InAl₂B₂N₅ [Imm2, No. 44], +1.5% uniaxial strain along [001] by HSE06 (remark: without LO-TO splitting) → highest-frequency Γ mode without LO–TO splitting 963 1/cm
WV2SiC4 [P3m1] by r²SCAN (remark: without LO-TO splitting) → highest-frequency Γ mode without LO–TO splitting 762 1/cm
AgGa₂AsS₂ [I4̄m2, No. 119], at 1 GPa by r²SCAN (remark: without LO-TO splitting) → highest-frequency Γ mode without LO–TO splitting 349 1/cm
Au₂Pt [Immm, No. 71], on the lattice of Rh2Pt by PBEsol (remark: without LO-TO splitting) → highest-frequency Γ mode without LO–TO splitting 205 1/cm
LiSrBi [P6₃/mmc, No. 194] by SOGGA11 (remark: without LO-TO splitting) → highest-frequency Γ mode without LO–TO splitting 336 1/cm
GaSCl [R3m, No. 160] by r2SCAN+D3(BJ) (remark: without LO-TO splitting) → highest-frequency Γ mode without LO–TO splitting 435 1/cm
MgYPtGe₂ [I4̄m2, No. 119] by HSE06 (remark: without LO-TO splitting) → highest-frequency Γ mode without LO–TO splitting 318 1/cm
δ-WN by r²SCAN (remark: without LO-TO splitting) → highest-frequency Γ mode without LO–TO splitting 476 1/cm
InSbSSe2 [P3m1] by r2SCAN+D3(BJ) (remark: without LO-TO splitting) → highest-frequency Γ mode without LO–TO splitting 232 1/cm
LaTaNi₂Ge₂ [P3̄m1, No. 164] by MACE-MPA-0 (machine-learned potential) (remark: without LO-TO splitting) → highest-frequency Γ mode without LO–TO splitting 217 1/cm
Fe3Zn [P-6m2] by MACE-MPA-0 (machine-learned potential) (remark: without LO-TO splitting) → highest-frequency Γ mode without LO–TO splitting 187 1/cm
Ba2Lu2Ag2SeS5 [Cm] by MACE-MPA-0 (machine-learned potential) (remark: without LO-TO splitting) → highest-frequency Γ mode without LO–TO splitting 262 1/cm
Mn₅Rh [P6̄2m, No. 189] by PBEsol (remark: without LO-TO splitting) → highest-frequency Γ mode without LO–TO splitting 282 1/cm
NaLi₂MoF₆ [R3̄, No. 148], -1.5% uniaxial strain along [0001] by HSE06 (remark: without LO-TO splitting) → highest-frequency Γ mode without LO–TO splitting 536 1/cm
Zn₅MgS₆ [C2/m, No. 12] by r²SCAN (remark: without LO-TO splitting) → highest-frequency Γ mode without LO–TO splitting 310 1/cm
Ti₆InGa [P6̄m2, No. 187], on the lattice of Ti6InBi by r²SCAN (remark: without LO-TO splitting) → highest-frequency Γ mode without LO–TO splitting 259 1/cm
BeAg2GeS4 [I-4] by PBEsol (remark: without LO-TO splitting) → highest-frequency Γ mode without LO–TO splitting 526 1/cm
Sr2GeSe4 [Ama2] by PBEsol (remark: without LO-TO splitting) → highest-frequency Γ mode without LO–TO splitting 278 1/cm
GaAl₃As₂Sb₂ [P3m1, No. 156] by PET-OMat-S (machine-learned potential) (remark: without LO-TO splitting) → highest-frequency Γ mode without LO–TO splitting 353 1/cm
YOF [Pnma, No. 62] by PBEsol (remark: without LO-TO splitting) → highest-frequency Γ mode without LO–TO splitting 586 1/cm
W2CuPd3 [Pmm2] by r²SCAN (remark: without LO-TO splitting) → highest-frequency Γ mode without LO–TO splitting 224 1/cm
Sr₂ScTaO₆ [P4/mmm, No. 123] by MACE-MPA-0 (machine-learned potential) (remark: without LO-TO splitting) → highest-frequency Γ mode without LO–TO splitting 814 1/cm
CaHfO₃ [R3c, No. 161] by LDA (remark: without LO-TO splitting) → highest-frequency Γ mode without LO–TO splitting 820 1/cm
BaHN [I4mm, No. 107] by PBEsol (remark: without LO-TO splitting) → highest-frequency Γ mode without LO–TO splitting 3180 1/cm
RaAu2Cl6 [Immm] by HSE06 (remark: without LO-TO splitting) → highest-frequency Γ mode without LO–TO splitting 337 1/cm
Sn₃Te₄ [R3̄m, No. 166] by LDA (remark: without LO-TO splitting) → highest-frequency Γ mode without LO–TO splitting 164 1/cm
Mg₄ZnCd₃Ga₄ [P4̄3m, No. 215] by PET-OMAD-S (machine-learned potential) (remark: without LO-TO splitting) → highest-frequency Γ mode without LO–TO splitting 236 1/cm
CuAlI₄ [I4̄, No. 82] by PBEsol (remark: without LO-TO splitting) → highest-frequency Γ mode without LO–TO splitting 322 1/cm
TiZnNi₆ [Cmmm, No. 65] by SevenNet-0 (machine-learned potential) (remark: without LO-TO splitting) → highest-frequency Γ mode without LO–TO splitting 283 1/cm
In₃Al₃P₅As [Cm, No. 8] by r²SCAN (remark: without LO-TO splitting) → highest-frequency Γ mode without LO–TO splitting 436 1/cm
NaLiTa₂S₄ [P3̄m1, No. 164], -1% biaxial strain in the (0001) plane by PET-OMAD-S (machine-learned potential) (remark: without LO-TO splitting) → highest-frequency Γ mode without LO–TO splitting 379 1/cm
Cd₂HgZnSe₄ [P3m1, No. 156] by PBEsol (remark: without LO-TO splitting) → highest-frequency Γ mode without LO–TO splitting 218 1/cm